First-principles data

HSE06 hybrid DFT predicts that B2 Ti1 W2 (P4/mbm) (remark: without LO-TO splitting) has a highest phonon wavenumber at q = 0 (without LO–TO splitting) of 678 cm⁻¹. DFT (PBEsol) predicts that Mo1 Pt5 (Cmmm) (lattice fixed to that of FePt5) (remark: without LO-TO splitting) has a highest phonon wavenumber at q = 0 (without LO–TO splitting) of 217 cm⁻¹. r2SCAN meta-GGA predicts that half-Heusler TiPtGe (uniaxial [001] strain of +2%, laterally clamped) (remark: without LO-TO splitting) has a highest phonon wavenumber at q = 0 (without LO–TO splitting) of 241 cm⁻¹. PET-OMat-S (machine-learned potential) predicts that MoRe8 (I4/mmm) (remark: without LO-TO splitting) has a highest phonon wavenumber at q = 0 (without LO–TO splitting) of 197 cm⁻¹.